| compound | system | method | remark | anharmonic wavenumber (Morse estimate) [cm-1] |
|---|---|---|---|---|
| SiO₂(101) (α-cristobalite, 4.9 single silanols/nm²) | band of the O-H stretch of weakly hydrogen-bonded OH bonded to Si (the higher in wavenumber of 2 such; 2 modes per cell) at the reacting site before the step O-H* + Hf(MeCp)2Me(OMe) → O-Hf(MeCp)Me(OMe)* + MeCpH, simulation cell of 1.6 nm² | r²SCAN+rVV10 | such values missed their lab check in r2SCAN+rVV10; rough for a hydrogen-bonded group | 3582 |
| amorphous HfO₂ with 6.7 OH/nm² | band of the O-H stretch of weakly hydrogen-bonded OH bonded to two Hf (the lower in wavenumber of 2 such; one mode per cell) at the reacting site after the step O-H* + HfCl4 → O-HfCl3* + HCl, simulation cell of 1.2 nm² | r²SCAN+rVV10 | such values missed their lab check in r2SCAN+rVV10; one small patch, and a learned potential made the glass; the product may have lower forms; rough for a hydrogen-bonded group | 3470 |